r2SCAN+SOC gives Ag5Au(110) surface in No. 123 (d_slab = 4.1 Å) (remark: doubtful) a workfunction of 4.5 eV.

MS-PBEl predicts that PdPtSc2(110) surface in No. 225 (d_slab = 11.5 Å) has a workfunction of 3.5 eV.

BEEF-vdW predicts that Zn4Cu2Mg(0001) surface in No. 166 (d_slab = 12.4 Å) has a workfunction of 4.1 eV.

TASK gives Cr8W(110) surface in No. 139 (d_slab = 18.2 Å) a workfunction of 4.4 eV.

DFT-r2SCAN predicts that a (100) thin film of BiPd2Ca2 (~8 Å thick, indexed on the ordered crystal's axes) has a workfunction of 2.9 eV.

BLYP gives InSc8S4(101) surface in No. 87 (d_slab = 6.9 Å) a workfunction of 2.2 eV.

vdW-DF3-opt1 predicts that Co3VZr2(10-10) surface in No. 194 (d_slab = 13.0 Å) has a workfunction of 3.8 eV.

SCAN+rVV10 gives La2CaO2(101) surface in No. 139 (d_slab = 12.0 Å) a workfunction of 2.2 eV.

DFT-r2SCAN predicts that Ir3Ru(111) surface in No. 221 (d_slab = 4.4 Å) has a workfunction of 5.4 eV.

BEEF-vdW predicts that Ga6NiLa2(111) surface in No. 225 (d_slab = 20.4 Å) has a workfunction of 4.1 eV.

vdW-DF-cx predicts that ZnPt5(101) surface in No. 123 (d_slab = 10.7 Å) has a workfunction of 5.2 eV.

DFT-r2SCAN predicts that CuAu2Sc3(110) surface in No. 123 (d_slab = 9.4 Å) has a workfunction of 3.7 eV.

SG4 predicts that Ag8Sb(100) surface in No. 139 (d_slab = 17.4 Å) has a workfunction of 4.0 eV.

BEEF-vdW predicts that Os2CeSi2(100) surface in No. 139 (d_slab = 4.2 Å) has a workfunction of 4.5 eV.

AM05 predicts that a (100) thin film of AuNb2 (approx. thickness 8 Å, W instead of the outermost Nb) has a workfunction of 3.7 eV.

r2SCAN+D3(BJ)-ATM+SOC predicts that In2Zr4N(101) surface in No. 141 (d_slab = 8.7 Å) has a workfunction of 3.3 eV.